DFT results

| compound | space group | functional | remark | total-energy difference E − E_Cmce [meV/atom] |
|---|---|---|---|---|
| As | Pm-3m, #221 | PET-OMAD-S (machine-learned potential) | doubtful: it includes the strain energy of another functional's geometry | 43.39 |
| fluorite-type CoSi2 | - | WC | doubtful: it includes the strain energy of another functional's geometry | -26.71 |
| Bi-V | - | DFT-PBE | doubtful | 52.73 |
| SnO | Pmn21, #31 | rVV10 | - | -41.11 |
| fcc Ga | - | DFT-PBE | doubtful | 4.44 |
| low quartz (SiO2) | - | MACE-MPA-0 (machine-learned potential) | - | 0.930 |
| PbO | P63mc, #186 | rev-vdW-DF2 | - | 148.5 |
| SnBi | R-3m | WC | doubtful: it includes the strain energy of another functional's geometry | 73.44 |